ωB97X-D3(BJ) predicts that gaseous MoO2(Me-amd)2⁺ (doublet, cation of: bis(N,N'-dimethylacetamidinato)dioxomolybdenum) has a smallest N–Mo–O bond angle of 84 deg, a maximum N-Mo-O angle of 148 deg and an angle subtended at Mo by two O atoms of 107 deg.